compound	system	functional	remark	result
Nd-substituted polar orthorhombic ZrO$_2$ with Nd on 6.25% of cation sites and 1.56% of the O sites vacant to compensate it	clamped to the polar phase's (111) plane at 0% biaxial strain, in its own lowest orientation, one quasi-random Zr30Nd2O63 cell	r²SCAN+rVV10	not checked against measurements	energy relative to the polar Pca21 film 0.0 meV per formula unit
Si diffusion along the Σ9 (221)[1-10] symmetric tilt grain boundary in fcc Ir	-	DFT (PBEsol)	the same calculation in r2SCAN missed its lab check	activation energy including any defect formation (along [1-10]) 1.01 eV; activation energy including any defect formation (along [11-4]) 3.17 eV; activation energy in the easiest direction minus the bulk's -2.59 eV; activation energy in the easiest direction minus the bulk's, plus the segregation energy -3.18 eV